According to transition-state theory with Eckart tunneling on CCSD(T)//ωB97X-D3(BJ), the exchange reaction SiH(CH3)2(N(CH3)2) (g) + SiH4 (g) → SiH2(CH3)(N(CH3)2) (g) + SiH3CH3 (g) (remark: not checked against measurements) has a log₁₀ of the second-order rate constant (cm³ molecule⁻¹ s⁻¹) in the infinite-pressure limit at 100 °C of -52.2, a log₁₀ of the second-order rate constant (cm³ molecule⁻¹ s⁻¹) in the infinite-pressure limit at 200 °C of -44.3, a log₁₀ of the second-order rate constant (cm³ molecule⁻¹ s⁻¹) in the infinite-pressure limit at 300 °C of -39.0 and a log₁₀ of the second-order rate constant (cm³ molecule⁻¹ s⁻¹) in the infinite-pressure limit at 400 °C of -35.4.
According to PBEsol on HSE06 geometries, F at the O position neighboring La at the Hf position in HfZrO4 (HZO) [No. 7] (polar orthorhombic phase, Hf and Zr in alternate (001) planes, charge -1, spin 1/2, on the O site with 1 Hf and 2 Zr at a mean 2.11 Å, about C1 symmetry, nucleus: Hf with 7 O at 2.05 to 2.25 Å, 3.21 Å from the atom with the most spin) (remark: hardly checked against measurements for such a metal; the isotropic part lacks core polarization) has an isotropic hyperfine coupling constant of ¹⁷⁷Hf of -2.71 MHz and a dipolar ¹⁷⁷Hf hyperfine coupling constant T (A∥ = a_iso + 2T) of 4.22 MHz.